formula, symmetry, case, theory, result, experiment
CaPdAl3, P21/m, -, DFT (r2SCAN), partial DOS of Ca 3d states at EF per eV and Ca atom 0.46; partial DOS of Pd 4d states at EF per eV and Pd atom 0.20; partial DOS of Al 3p states at EF per eV and Al atom 0.39, -
cubic Fr2IrCl6, "Fm-3m, cubic", -, r²SCAN+rVV10, volume per atom 30.2 Å³ per atom, -
LiCu(SO4)(OH), P21/m, -, r²SCAN shifted to the HSE06 gap, RI (long-wavelength limit) 1.60; high-frequency dielectric constant 2.56; index of refraction at 589 nm 1.62; optical anisotropy Δn in the long-wavelength limit 0.081; birefringence at a wavelength of 589 nm 0.091; Abbe number (νd) 51, -
AgGa2Br8, C2/m, -, hybrid DFT (HSE06), magnitude of the largest Ag magnetic moment within atomic spheres 0.31 μ_B; magnitude of the largest Br magnetic moment within atomic spheres 0.12 μ_B, -
rhombohedral Bi2ZnCoO6, "R3, rhombohedral", -, r²SCAN+U, volume per atom 11.9 Å³ per atom, -
trigonal TiNi, "P-3, trigonal", -, DFT (r2SCAN), real part of the relative permittivity at 633 nm 1.8; absorptive part ε2 of the complex permittivity for 633 nm light 15, -
rhombohedral YScSbSe, "R3m, rhombohedral", Sb-121 Mossbauer data, r²SCAN+rVV10, isomer shift (IS) at the Sb site relative to InSb 1.40 mm/s; eQV_zz(Sb) 0.25 mm/s; antimony electric field gradient (Vzz) -0.57 ×10²¹ V/m²; asymmetry parameter of the electric field gradient at Sb 0.00, -
tetragonal GeS2, "I-42d, tetragonal", -, DFT (r2SCAN), rigidity modulus 16.1 GPa; modulus of elasticity 39.4 GPa; Poisson's ratio ν 0.23; crystallographic density Dx 3.12 g/cc; bulk modulus under hydrostatic loading 22.2 GPa; A^U 2.9, "GeS2 (amorphous): shear modulus = 8.9 GPa, Young's modulus = 20 GPa, bulk modulus = 13.5 GPa; GeS2 (orthorhombic, Fdd2): density = 2.94 g/cm³ (single crystal)"
tetragonal Ti2VSn, "P4/mmm, tetragonal", -, DFT (r2SCAN), density of states at the Fermi level with spin-orbit coupling 0.48 per eV per atom, -
hexagonal KZn4SbO7, "P63mc, hexagonal", -, DFT (r2SCAN), n(Sb 5p) per atom summed over filled states 1.0; Sb 5p-band center vs. VBM (occupied states) -4.88 eV; n(O 2p) per atom summed over filled states 5.3; O 2p-band center vs. VBM (occupied states) -2.60 eV, -
tetragonal Ca2Rh4PdAs3, "P-4m2, tetragonal", -, DFT (r2SCAN), n(As 4p) per atom summed over filled states 3.7; occupied As 4p band centre relative to EF -4.51 eV, -
La(CO3)(OH), P212121, -, DFT (r2SCAN), ΔHf -2.35 eV/atom, -